The W–Si complex (WHf–SiHf) in ordered Hf₀.₅Zr₀.₅O₂ (Pc, #7) (polar orthorhombic phase, Hf and Zr in alternate (001) planes, charge +1, spin 1/2, about C1 symmetry, nucleus: O with 1 W at 2.04 Å, 2 Zr at 2.17 to 2.26 Å and 1 Hf at 2.30 Å, 2.04 Å from the atom with the most spin) was studied in r²SCAN on HSE06 geometries, where its quadrupole coupling eQVzz/h of ¹⁷O equals -1.87 MHz and its net spin on the atom (in its Voronoi cell) equals 0.043 electrons. Within r²SCAN on HSE06 geometries, the Ge–Cl complex (GeAl–ClO) in alpha-alumina (R3̄c, #167) (charge +1, spin 1/2, about C1 symmetry, nucleus: O with 3 Al at 1.83 to 1.97 Å and 1 Ge at 2.01 Å, 2.01 Å from the atom with the most spin) (remark: this charge is never the stable one) is found to have a quadrupole coupling eQVzz/h of ¹⁷O of 2.47 MHz and a net spin on the atom (in its Voronoi cell) of 0.131 electrons. Within r²SCAN on HSE06 geometries, Nb on Zr's site next to a vacancy of O in monoclinic ZrO2 (P21/c) (charge +2, spin 1/2, on the O site with 3 Zr at a mean 2.09 Å, about C1 symmetry, nucleus: O with 1 Nb at 2.12 Å and 3 Zr at 2.16 to 2.30 Å, 2.12 Å from the atom with the most spin) is found to have a quadrupole coupling eQVzz/h of ¹⁷O of -0.64 MHz and a net spin on the atom (in its Voronoi cell) of 0.028 electrons. Within r²SCAN on HSE06 geometries, Ba on Hf's site next to C on O's site in monoclinic HfO2 (P21/c) (charge +1, spin 1/2, on the O site with 3 Hf at a mean 2.08 Å, about C1 symmetry, nucleus: O with 4 Hf at 2.09 to 2.25 Å, 2.62 Å from the atom with the most spin) (remark: this charge is never the stable one) is found to have a quadrupole coupling eQVzz/h of ¹⁷O of -1.08 MHz and a net spin on the atom (in its Voronoi cell) of 0.022 electrons. An As-on-Ga substitution (AsGa) in beta-gallium oxide (charge +1, spin 1/2, on the Ga site with 4 O at a mean 1.84 Å, about Cs symmetry, nucleus: O with 1 As at 1.80 Å and 2 Ga at 1.96 Å, 1.8 Å from the atom with the most spin) was studied in DD-PBE0 on HSE06 geometries (remark: this charge is never the stable one; the sign means little, as η is near 1), where its quadrupole coupling eQVzz/h of ¹⁷O equals 6.16 MHz.